First-principles data

Q: What does r2SCAN meta-GGA give for Li2TlI3 in P-4m2?
A: The lattice constant a is 4.366 Å and the lattice constant c is 10.91 Å.

Task: estimate the HSE06 hybrid DFT result for KMo2O2Cl7 in C2/c.
Answer: lattice constant a 11.36 Å, lattice constant b 11.97 Å, lattice constant c 10.64 Å and β of the conventional cell 108.1 °

Task: estimate the r²SCAN+D3(BJ) result for InGaO3 in Cmc2_1.
Answer: lattice constant a 3.274 Å, lattice constant b 14.65 Å, lattice constant c 5.146 Å, density 6.259 g/cm³, mean distance to the nearest neighbour 1.917 Å and mean distance from Ga to its 4 nearest neighbours 1.876 Å

Task: estimate the r2SCAN meta-GGA result for Cl_{S} in BaLa2S4 in I-42d (1 out of 16).
Answer: lattice constant a 8.988 Å, lattice constant c 8.956 Å, mean distance from the doped site to its 8 nearest neighbours 3.245 Å and change in volume per atom 0.430 %

Q: What does r2SCAN meta-GGA give for Cu_{Pt} in SrPtAl6 in P4/mmm (1 out of 4)?
A: The lattice constant a is 4.325 Å, the lattice constant c is 8.477 Å, the mean distance from the doped site to its 8 nearest neighbours is 2.544 Å and the change in volume per atom is -0.710 %.

Task: estimate the r2SCAN meta-GGA result for a two-dimensional crystal of Sc2Se3 (scandium(III) selenide).
Answer: lattice constant a 3.878 Å and height between the outermost atoms 6.219 Å

Task: estimate the r2SCAN meta-GGA result for Cr_{Al} in D0c Pt3Al (1 out of 8).
Answer: lattice constant a 5.490 Å, lattice constant c 7.832 Å, mean distance from the doped site to its 12 nearest neighbours 2.761 Å and change in volume per atom 0.008 %

Q: What does r2SCAN meta-GGA give for TiPd3 in I4/mmm?
A: The lattice constant a is 3.906 Å, the lattice constant c is 7.783 Å, the density is 10.27 g/cm³, the mean distance to the nearest neighbour is 2.757 Å and the shortest distance between two atoms is 2.757 Å.

Task: estimate the r2SCAN meta-GGA result for Na_{Nb} in NbAu2 in P6/mmm (1 out of 9).
Answer: lattice constant a 4.671 Å, lattice constant c 2.756 Å, mean distance from the doped site to its 14 nearest neighbours 3.014 Å and change in volume per atom 0.849 %

Q: What does r2SCAN meta-GGA give for Si substituting for Al in AlTaC2 in P3m1 (1 in 9)?
A: The lattice constant a is 3.516 Å, the lattice constant c is 4.656 Å, the mean distance from the doped site to its 5 nearest neighbours is 2.098 Å and the change in volume per atom is 0.678 %.

Q: What does r2SCAN meta-GGA give for Pd_{Ga} in ZnGa2O4 (zinc gallate) in I4_1/amd (1 out of 8)?
A: The lattice constant a is 5.964 Å, the lattice constant c is 8.308 Å, the mean distance from the doped site to its 6 nearest neighbours is 2.093 Å and the change in volume per atom is 1.577 %.

Task: estimate the rVV10 result for Sb_{Se} (site 1 of 3) in SeS (selenium monosulfide) in P1 (1 out of 12).
Answer: lattice constant a 4.167 Å, lattice constant b 4.205 Å, lattice constant c 9.846 Å, mean distance from the doped site to its 2 nearest neighbours 2.647 Å and change in volume per atom 0.361 %

Q: What does HSE06 hybrid DFT give for Bi_{S} (site 1 of 3) in Li2B2S5 in Cmcm (1 out of 30)?
A: The lattice constant a is 15.95 Å, the lattice constant b is 6.693 Å, the lattice constant c is 6.953 Å, the mean distance from the doped site to its 2 nearest neighbours is 2.284 Å and the change in volume per atom is 2.567 %.

Q: What does r²SCAN+rVV10 give for FeNiSe4 in C2/m?
A: The lattice constant a is 12.08 Å, the lattice constant b is 3.477 Å, the lattice constant c is 6.155 Å, the density is 6.370 g/cm³, the mean distance to the nearest neighbour is 2.389 Å and the β of the conventional cell is 119.7 °.

Task: estimate the r2SCAN meta-GGA result for Pt substituting for Pb in pyrite-type PbO2 in Pa-3 (1 in 8).
Answer: lattice constant a 5.315 Å, mean distance from the doped site to its 6 nearest neighbours 2.029 Å and change in volume per atom -2.870 %

Q: What does r2SCAN meta-GGA give for P_{Se} (3-fold site) in SrMo6Se8 in R-3 (1 out of 16)?
A: The lattice constant a is 9.627 Å, the lattice constant c is 12.14 Å, the mean distance from the doped site to its 3 nearest neighbours is 2.418 Å and the change in volume per atom is -0.580 %.

Task: estimate the DFT (PBEsol) result for WPt6Ni in P4/mmm.
Answer: lattice constant a 3.890 Å, lattice constant c 7.674 Å, density 20.21 g/cm³, mean distance to the nearest neighbour 2.730 Å and mean distance from Pt to its 12 nearest neighbours 2.738 Å

Task: estimate the r2SCAN meta-GGA result for Mg_{Zn} in HfCuZn in P31m (1 out of 9).
Answer: lattice constant a 6.783 Å, lattice constant c 3.571 Å, mean distance from the doped site to its 12 nearest neighbours 2.861 Å and change in volume per atom 1.289 %

Task: estimate the r2SCAN meta-GGA result for Mg6Si2N in Fm-3m.
Answer: lattice constant a 8.462 Å

Q: What does r²SCAN+rVV10 give for Mo_{Sn} in alpha-stannous oxide in P4/nmm (1 out of 16)?
A: The lattice constant a is 3.799 Å, the lattice constant c is 4.667 Å, the mean distance from the doped site to its 4 nearest neighbours is 2.086 Å and the change in volume per atom is -1.622 %.

Task: estimate the r2SCAN meta-GGA result for Y_{Pd} in delafossite PdCoO2 in R-3m (1 out of 7).
Answer: lattice constant a 2.845 Å, lattice constant c 18.05 Å, mean distance from the doped site to its 2 nearest neighbours 2.145 Å and change in volume per atom 3.116 %

Q: What does r2SCAN meta-GGA give for trirutile zinc tantalate?
A: The lattice constant a is 4.746 Å and the lattice constant c is 9.209 Å.

Q: What does HSE06 hybrid DFT give for In4PAs3 in Pmn2_1?
A: The lattice constant a is 4.284 Å, the lattice constant b is 17.14 Å, the lattice constant c is 6.048 Å, the density is 5.348 g/cm³, the mean distance to the nearest neighbour is 2.608 Å and the shortest distance between two atoms is 2.565 Å.

Task: estimate the r2SCAN meta-GGA result for Sn_{Sb} (site 3 of 3) in In2Al4As3Sb3 in P3m1 (1 out of 12).
Answer: lattice constant a 4.271 Å, lattice constant c 21.17 Å, mean distance from the doped site to its 4 nearest neighbours 2.709 Å and change in volume per atom -0.175 %

Task: estimate the r2SCAN meta-GGA result for In substituting for Mg in CaMg2Pd9 in P4/mmm (1 in 4).
Answer: lattice constant a 4.011 Å, lattice constant c 11.95 Å, mean distance from the doped site to its 12 nearest neighbours 2.811 Å and change in volume per atom 0.976 %

Task: estimate the r2SCAN meta-GGA result for Ba2Au4GaGe3 in P-4m2.
Answer: lattice constant a 4.624 Å and lattice constant c 10.62 Å

Task: estimate the r2SCAN meta-GGA result for O substituting for S in Cs2NbSBr5 in I4mm (1 in 4).
Answer: lattice constant a 7.544 Å, lattice constant c 11.11 Å, mean distance from the doped site to its nearest neighbour 1.712 Å and change in volume per atom -0.224 %

Task: estimate the r2SCAN meta-GGA result for Cu_{Ni} in WNiAl2 in Fm-3m (1 out of 8).
Answer: lattice constant a 6.021 Å, mean distance from the doped site to its 8 nearest neighbours 2.655 Å and change in volume per atom 0.427 %

Q: What does r2SCAN meta-GGA give for Ga substituting for In (site 2 of 3) in La3In5 in Cmcm (10% Ga)?
A: The lattice constant a is 10.39 Å, the lattice constant b is 8.468 Å, the lattice constant c is 10.59 Å, the mean distance from the doped site to its 10 nearest neighbours is 3.296 Å and the change in volume per atom is -1.682 %.

Q: What does r2SCAN meta-GGA give for Sn substituting for Ir in KPbIrH6 in P3m1 (12.5% Sn)?
A: The lattice constant a is 5.218 Å, the lattice constant c is 5.255 Å, the mean distance from the doped site to its 6 nearest neighbours is 1.877 Å and the change in volume per atom is 4.097 %.

Task: estimate the rVV10 result for Ir_{Nb} (site 1 of 3) in NbSe2 (niobium diselenide) in P-6m2 (1 out of 12).
Answer: lattice constant a 3.496 Å, lattice constant c 25.46 Å, mean distance from the doped site to its 6 nearest neighbours 2.602 Å and change in volume per atom -0.773 %

Task: estimate the DFT (PBEsol) result for Ga_{Co} (site 1 of 2) in Co4PtNi15 in P4/mmm (Ga doping level: 12.5%).
Answer: lattice constant a 3.505 Å, lattice constant c 17.45 Å, mean distance from the doped site to its 12 nearest neighbours 2.482 Å and change in volume per atom 0.503 %